{"formula": "ordered TlTe0.5S1.5", "sg": "Pnma", "xc": "r2SCAN meta-GGA", "net magnetic moment [μB per atom]": 0.00}
{"formula": "Sr2ThO4", "sg": "Pbam", "xc": "r2SCAN meta-GGA", "net magnetic moment [μB per atom]": 0.00}
{"formula": "Mo2S3", "sg": "P2_1/m", "xc": "DFT (PBEsol)", "net magnetic moment [μB per atom]": 0.00}
{"formula": "Heusler Ru2CrSn", "xc": "r2SCAN meta-GGA", "net magnetic moment [μB per atom]": 0.00}
{"formula": "Pd5Te2", "sg": "C2/c", "xc": "r2SCAN meta-GGA", "net magnetic moment [μB per atom]": 0.00}
{"formula": "BaHfS3", "sg": "Pnma", "xc": "r²SCAN+rVV10", "net magnetic moment [μB per atom]": 0.00}
{"formula": "ordered Sn0.25Ge0.75", "sg": "P-4m2", "xc": "r2SCAN meta-GGA", "net magnetic moment [μB per atom]": 0.00}
{"formula": "Ag2SnSeS2", "sg": "Cc", "xc": "r2SCAN meta-GGA", "net magnetic moment [μB per atom]": 0.00}
{"formula": "ErMgPd", "sg": "P-62m", "xc": "r2SCAN meta-GGA", "remark": "4f moments left out", "net magnetic moment [μB per atom]": 0.00}
{"formula": "Sr5Al6", "sg": "C2/m", "xc": "r2SCAN meta-GGA", "remark": "the magnetic order is undecided", "net magnetic moment [μB per atom]": 0.07}
{"formula": "PdSbAs", "sg": "Pmn2_1", "xc": "r²SCAN+rVV10", "net magnetic moment [μB per atom]": 0.00}
{"formula": "Ag2CuPTe4", "sg": "I-4", "xc": "HSEsol", "net magnetic moment [μB per atom]": 0.00}